First-principles data

Task: estimate the r2SCAN result for one water molecule incorporated either molecularly or dissociatively (two OH) in amorphous InGaO of composition In:Ga = 1:5 (averaged over void-adjacent sites) (remark: a learned potential made the glass; not checked against measurements, and a related check on crystals missed).
Answer: reaction energy for dissociation of the molecule into two hydroxyls -0.41 eV

Task: estimate the r2SCAN result for one added water molecule (whole or as two hydroxyls) in amorphous Ga-Zn oxide (Ga:Zn = 5:1) (mean over sites beside voids) (remark: a learned potential made the glass; not checked against measurements, and a related check on crystals missed).
Answer: reaction energy for dissociation of the molecule into two hydroxyls -0.04 eV

Q: What does HSE06 (relaxed in HSE06) give for one extra H2O molecule (intact or dissociated into two OH groups) in amorphous In-Ga-Zn-O (In:Ga:Zn = 2:1:2) (averaged over void-adjacent sites) (remark: a learned potential made the glass; not checked against measurements, and a related check on crystals missed)?
A: The reaction energy for dissociation of the molecule into two hydroxyls is -0.27 eV.

Task: estimate the DD-PBE0 result for a water molecule taken up intact or as two OH groups by a loosely packed amorphous InGaZnO₄ network of density 5.53 g/cm³ (averaged over void-adjacent sites) (remark: a learned potential made the glass; not checked against measurements, and a related check on crystals missed).
Answer: reaction energy for dissociation of the molecule into two hydroxyls -0.44 eV